Simulation summary

Tetrakis(dimethylamido)hafnium adsorbed on a full inhibitor layer of 1-octanethiol (bound by OctSH + OH* → C8H17S* + H2O; 4.2 per nm²), less one molecule per cell, on amorphous HfO<sub>2</sub> surface bearing 6.7 OH groups per nm² (1.19 nm² cell) was studied in rev-vdW-DF2//r²SCAN+rVV10 (remark: not checked against measurements; one patch of a glass that a learned potential made), where its adsorption energy for molecular (undissociated) adsorption, negative if favorable equals -0.70 eV. The reaction RuEt(CO)2* + H2 → RuH(CO)2* + C2H6 on TiN(111), with a full layer of O in the places of the next N, and H on one O in three, carrying the product of O-H* + RuCpEt(CO)2 → O-RuEt(CO)2* + CpH (0.93 nm² cell, gas at 10 Pa) was studied in transition-state theory on r²SCAN+rVV10 (remark: not checked against measurements; a higher saddle may lie on the way; the precursor's own reaction is doubtful), where its log10(net TOF / s⁻¹) at 150 °C, without competing reactions equals -11.5, its log10(net TOF / s⁻¹) at 250 °C, without competing reactions equals -8.8, its log10(net TOF / s⁻¹) at 350 °C, without competing reactions equals -7.0 and its log10(net TOF / s⁻¹) at 450 °C, without competing reactions equals -5.6. Within optB88-vdW//r²SCAN+rVV10, the reaction [C8H17O3P]H* + HfCl4 → [C8H17O3P]HfCl3* + HCl at a full inhibitor layer of octylphosphonic acid (bound by OctPO3H2 + OH* → PC8H18O3* + H2O; 4.1 per nm²) on amorphous SiO<sub>2</sub> surface bearing 4.1 OH groups per nm² (1.45 nm² cell) (remark: not checked against measurements; a higher saddle may lie on the way; from a constrained structure, not a true saddle; one patch of a glass that a learned potential made; the slab has a lower form; the top may be a constrained point on the way into the layer) is found to have a transition-state energy relative to the separated reactants of -0.12 eV. The reaction Ru(acac)3 → C15H20O6Ru* + H* (by C-H scission; Ru(acac)3 = tris(acetylacetonato)ruthenium) on bare W(110) surface (1.48 nm² cell) was studied in optB88-vdW//r²SCAN+rVV10 (remark: not checked against measurements), where its reaction energy from the separated reactants to the adsorbed products, with the surface annealed equals -5.79 eV.